Calculated properties

an O vacancy holding one H in amorphous In-Ti oxide (In:Ti = 5:1), charge +1, with H bonded to Ti at 1.86 Å, Ti at 1.99 Å, and 2.37 Å from the nearest O / r2SCAN (remark: a learned potential made the glass; this method's wavenumbers just missed their lab check) / highest harmonic vibrational frequency of H 1319 1/cm / net Bader charge of H -0.56 e
Mo (Im-3m), ordered alloy with V substituting for 1 of 16 Mo atoms, charge-neutral Mo₁₅V cell with Pm-3m symmetry / PBEsol / mean lattice parameter ⟨a⟩ (host-cell basis) 3.121 Å
aqueous F⁻ attack breaking the Si-O bond of Si(CH₂NH₂)(OH)₂-OSiH₃ (cluster model of a low-k dielectric film or a silane monolayer), microsolvated by 3 extra waters, 1 mol/L etchant, associative route, not the most favorable path found / PBE0-D3(BJ)/SMD//B3LYP-D4 (remark: this method missed its lab check) / activation free energy at 25 °C (largest rise from the reactants or any earlier minimum) 58.7 kJ mol⁻¹
VN(001)/wz-Al₀.₆₇Sc₀.₃₃N(0001)/VN(001) stack in short circuit, 8 cation layers, ordered alloy whose minority cations form zigzag chains, rocksalt VN pseudomorphic to the film, single ferroelectric domain, abrupt junctions / r2SCAN+rVV10 (remark: the same calculation in HSE06 missed its lab check; sensitive to spin) / electron Schottky barrier height with polarization pointing away from the interface 1.43 eV / electron Schottky barrier height with polarization pointing toward the interface 0.62 eV / p-type Schottky barrier with polarisation pointing away from the interface 1.58 eV / hole barrier height for polarization directed toward the interface 2.39 eV
surface reaction RhCl(PF₃)₂(ads) + B(ads) → Rh(PF₃)₂(ads) + BCl(ads) on Rh(100) / optB88-vdW//rev-vdW-DF2 (remark: this method puts whole depositions too far uphill; a bond is so stretched that an adsorbate may be little more than its pieces; a ligand is bound by another atom than usual) / reaction energy with each species adsorbed separately 0.37 eV
F-exchanged Ge(111):H (one H per top Ge atom) with 2.4 H per nm² converted to F, reaction H(surface) + HF(g) → F(surface) + H2(g), 1.25 nm² surface cell / r2SCAN+rVV10 (remark: this method missed its lab check on metals) / coverage-averaged reaction energy, 0 → this coverage -0.40 eV / mean reaction energy between 0.8 nm⁻² and this coverage -0.39 eV
Si2N2O on Si(001), Si atom (bonded to 3 N at 1.67 to 1.74 Å and 1 O at 1.87 Å; 1.9 Å from the defect's centre; 2.1 Å into the amorphous Si2N2O from the interface) at an N vacancy (charge +1; 2.7 Å into the amorphous Si2N2O from the interface) in a stack / r2SCAN ΔSCF on HSE06 geometries (remark: atoms' shifts narrowly missed their lab check; one small model of the interface; atoms move off their sites; the frozen core made Si's shifts 12% too large in test molecules; includes this model's interface dipole) / ΔE_B(Si 2p) referenced to the mean E_B inside the Si without the defect 3.80 eV
RhCl(CO)₂ + HBr → RhBr(CO)₂ + HCl (gas-phase protonolysis) / collision-limit rate theory on ωB97M-V//ωB97X-D3(BJ) (remark: this method missed its lab check on rates; no saddle was found, and the real rate may be far lower) / common logarithm of an upper bound on the second-order rate coefficient in cm³ molecule⁻¹ s⁻¹ at 100 °C in the infinite-pressure limit -9.5 / common logarithm of an upper bound on the second-order rate coefficient in cm³ molecule⁻¹ s⁻¹ at 200 °C in the infinite-pressure limit -9.5 / common logarithm of an upper bound on the second-order rate coefficient in cm³ molecule⁻¹ s⁻¹ at 300 °C in the infinite-pressure limit -9.5 / common logarithm of an upper bound on the second-order rate coefficient in cm³ molecule⁻¹ s⁻¹ at 400 °C in the infinite-pressure limit -9.4
amorphous In2O3, O atom (bonded to 4 In at 2.12 to 2.22 Å), defect-free, quenched sample 6 / r2SCAN (remark: such values missed their lab check; a learned potential made the glass; the sign means little, as η is near 1) / C_Q (e²qQ/h) of ¹⁷O -1.08 MHz / EFG asymmetry parameter η 0.94
an extra Mn atom in organosilicate glass (SiCOH) with CH2 as a quarter of its bridges, charge +2, Fermi level at mid-gap, mean over cells' lowest sites / r2SCAN (remark: not checked against measurements; the glass is a bond-switching model) / formation energy in the Mn-rich limit (bulk Mn reference) 3.32 eV / solution energy relative to an isolated Mn atom 0.10 eV
ZnSe (F-43m) with 6.25% of the Zn atoms replaced by Cu (1.4×10²¹ cm⁻³), non-SOC calculation, ordered array of neutral impurities, host at its undoped r2SCAN lattice constants / r2SCAN (remark: not checked against measurements) / mean energy of the Cu d level in the valence band (above the valence band edge) -0.37 eV / bottom of the Cu d level in the valence band (above the valence band edge) -0.59 eV / top of the Cu d level in the valence band (above the valence band edge) -0.050 eV / filling of the Cu d level in the valence band 89 % / share on Cu of the Cu d level in the valence band 45 %
wurtzite Al₀.₆₇Sc₀.₃₃N containing 16.7 at.% yttrium relative to total cations, biaxially strained (-3%) (0001) film, single Al₂₄Sc₁₆Y₈N₄₈ SQS, coherent polarization reversal through the layered hexagonal phase / PBEsol / half the switched polarization along c 109.0 μC/cm²